Calculated properties

With r²SCAN, we obtain for tetragonal lanthanum carbide (space group I4/mmm) a Δ$_{SC}$ of 0.19 meV, a relative spread of SC gap values of 39 %, a London length λ$_L$ of 42 nm, a ξ of 610 nm, an electronic heat capacity coefficient renormalised by electron-phonon coupling of 3.4 mJ/(K² mol of formula units) and a sum of the spin-up and spin-down DOS at the Fermi energy of 0.33 per eV per atom.
Calculations on Nb$_4$Co$_4$Si$_7$ (space group I4/mmm) with r²SCAN yield a Δ$_{SC}$ of 0.023 meV, a London length λ$_L$ of 94 nm, a ξ of 1600 nm, an electronic heat capacity coefficient renormalised by electron-phonon coupling of 24 mJ/(K² mol of formula units), a sum of the spin-up and spin-down DOS at the Fermi energy of 0.50 per eV per atom and a Drude plasma frequency of 2.4 eV.
Calculations on Y$_3$Au$_2$ (space group P4/mbm) with PBEsol + SOC yield a Δ$_{SC}$ of 0.040 meV, a London length λ$_L$ of 150 nm, a ξ of 610 nm, an electronic heat capacity coefficient renormalised by electron-phonon coupling of 14 mJ/(K² mol of formula units), a sum of the spin-up and spin-down DOS at the Fermi energy of 0.83 per eV per atom and a Drude plasma frequency of 1.6 eV.
Calculations on Y$_2$RuAl$_4$Ge$_2$ (space group I4/mmm) with r²SCAN yield a Δ$_{SC}$ of 0.058 meV, a London length λ$_L$ of 68 nm, a ξ of 1200 nm, an electronic heat capacity coefficient renormalised by electron-phonon coupling of 11 mJ/(K² mol of formula units), a sum of the spin-up and spin-down DOS at the Fermi energy of 0.36 per eV per atom and a Drude plasma frequency of 3.4 eV.
Calculations on ZnAl (space group R-3m) with r²SCAN yield a Δ$_{SC}$ of 0.074 meV, a London length λ$_L$ of 23 nm, a ξ of 2900 nm, an electronic heat capacity coefficient renormalised by electron-phonon coupling of 2.0 mJ/(K² mol of formula units), a sum of the spin-up and spin-down DOS at the Fermi energy of 0.29 per eV per atom and a Drude plasma frequency of 10.4 eV.
Calculations on Mg8Rh4B (space group Fd-3m) with r²SCAN yield a Δ$_{SC}$ of 0.041 meV, a London length λ$_L$ of 62 nm, a ξ of 1800 nm, an electronic heat capacity coefficient renormalised by electron-phonon coupling of 18 mJ/(K² mol of formula units), a sum of the spin-up and spin-down DOS at the Fermi energy of 0.41 per eV per atom and a Drude plasma frequency of 3.8 eV.
With r²SCAN, we obtain for LaMgPd$_2$P$_2$ (space group P$\bar{3}$m1) a Δ$_{SC}$ of 0.32 meV, a relative spread of SC gap values of 77 %, a London length λ$_L$ of 67 nm, a ξ of 200 nm, an electronic heat capacity coefficient renormalised by electron-phonon coupling of 9.2 mJ/(K² mol of formula units) and a sum of the spin-up and spin-down DOS at the Fermi energy of 0.39 per eV per atom.
With PBEsol + SOC, we obtain for La$_2$NiSb$_4$ (space group P$\bar{4}$m2) a Δ$_{SC}$ of 0.026 meV, a London length λ$_L$ of 70 nm, a ξ of 2700 nm, an electronic heat capacity coefficient renormalised by electron-phonon coupling of 12 mJ/(K² mol of formula units), a sum of the spin-up and spin-down DOS at the Fermi energy of 0.54 per eV per atom and a Drude plasma frequency of 3.3 eV.
With r²SCAN, we obtain for CsCl-type LiAg (space group Pm-3m) a Δ$_{SC}$ of 0.023 meV, a London length λ$_L$ of 30 nm, a ξ of 7400 nm, an electronic heat capacity coefficient renormalised by electron-phonon coupling of 1.8 mJ/(K² mol of formula units), a sum of the spin-up and spin-down DOS at the Fermi energy of 0.27 per eV per atom and a Drude plasma frequency of 7.7 eV.
Calculations on Nb$_2$MoSn (space group P4$_2$/mmc) with r²SCAN yield a Δ$_{SC}$ of 0.53 meV, a relative spread of SC gap values of 76 %, a London length λ$_L$ of 110 nm, a ξ of 68 nm, an electronic heat capacity coefficient renormalised by electron-phonon coupling of 7.3 mJ/(K² mol of formula units) and a sum of the spin-up and spin-down DOS at the Fermi energy of 0.48 per eV per atom.
With r²SCAN, we obtain for In$_4$As$_3$S (space group I$\bar{4}$2m) a Δ$_{SC}$ of 0.037 meV, a London length λ$_L$ of 70 nm, a ξ of 2800 nm, an electronic heat capacity coefficient renormalised by electron-phonon coupling of 6.9 mJ/(K² mol of formula units), a sum of the spin-up and spin-down DOS at the Fermi energy of 0.25 per eV per atom and a Drude plasma frequency of 3.4 eV.
With r²SCAN, we obtain for TiCu$_2$P (space group I4$_1$/amd) a Δ$_{SC}$ of 0.14 meV, a relative spread of SC gap values of 160 %, a London length λ$_L$ of 76 nm, a ξ of 310 nm, an electronic heat capacity coefficient renormalised by electron-phonon coupling of 7.3 mJ/(K² mol of formula units) and a sum of the spin-up and spin-down DOS at the Fermi energy of 0.53 per eV per atom.